Simulation summary

YScSi (yttrium scandium silicide) (I4/mmm, tetragonal) was studied in DFT-r2SCAN, where its ΔHf equals -0.74 eV per atom.
BaAl2Ga2O7 (P63/m) (at 6 GPa) was studied in PET-OMAD-S (machine-learned potential), where its volume per atom equals 11.8 A^3/atom.
Sn2SeTe (Cm, monoclinic) was studied in r2SCAN+rVV10, where its lattice constant a equals 11.96 Å, its lattice constant b equals 4.323 Å, its lattice parameter c equals 4.635 Å, its density equals 6.152 g/cm3, its ⟨dNN⟩ equals 2.801 Å and its angle between the a and c axes of the conventional cell equals 91.66 °.
Within PET-OMAD-S (machine-learned potential), Mo2ZnC (molybdenum zinc carbide) (R3m, rhombohedral) is found to have a volume per atom of 12.9 A^3/atom.
Bi2In2Sb2Se9 (C2/m, monoclinic) was studied in SCAN+rVV10, where its calculated lowest direct band-gap energy E_dir equals 0.588 eV.
FeNiSe (iron nickel selenide) (P-3m1, trigonal) was studied in SOGGA, where its mean density of states in a window of roughly ±0.2 eV centred on EF equals 0.743 states/eV per atom, its spin polarization near the Fermi level equals -10.36 % and its maximum local spin moment equals 2.598 Bohr magnetons.
intermetallic TiTaFePt (F-43m, cubic) was studied in DFT-PBEsol, where its lowest q = 0 optical phonon frequency ν_opt (minus sign if imaginary) equals 108.5 1/cm.
Within DFT-PBEsol, AgCu2GaS4 (Pmn21) (on the lattice of AgCd2GaS4) is found to have a mean density of states in a window of roughly ±0.4 eV centred on EF of 0.838 states/eV per atom.
intermetallic Hf2Zr4RuSn2 (Amm2, orthorhombic) was studied in MACE-MPA-0 (machine-learned potential) (remark: doubtful: it relaxed to a cell whose proportions differ from the given one's by over 8%), where its volume per atom equals 21.4 A^3/atom.
intermetallic Gd2Rh3Al (R-3m, rhombohedral) was studied in DFT-HSE06, where its calculated VBM–CBM gap equals 0.00 eV.
Within PET-OMat-S (machine-learned potential), Sc6ZnS2 (P-62m) is found to have a volume per atom of 19.3 A^3/atom.
SrCaSnGeSe4 (P1) was studied in DFT-r2SCAN, where its relative energy vs. P2/m ordering equals -32.44 meV/atom.
Within DFT-HSE06, MgCdHg2Se4 (magnesium cadmium mercury selenide) (R3m, rhombohedral) (R3m ordered phase, 20% dissimilar pairs) is found to have a volume per atom of 28.6 A^3/atom.
Within DFT-r2SCAN, Hg5ZnS4TeSe (Pm) (at 0.5 GPa) is found to have a lattice constant a of 5.999 Å, a lattice constant b of 4.197 Å, a lattice parameter c of 12.73 Å, a density of 7.270 g/cm3, a ⟨dNN⟩ of 2.529 Å and a shortest Se–neighbor distance in the first coordination shell of 2.434 Å.
intermetallic Ag7Cu (R-3m, rhombohedral) (ε_biax = -2% in the (0001) plane) was studied in DFT-r2SCAN, where its volume per atom equals 16.3 A^3/atom.
Within M08-HX, Na2MnTeO6 (R3, rhombohedral) (spin-polarized, FM) is found to have a maximum local spin moment of 3.002 Bohr magnetons.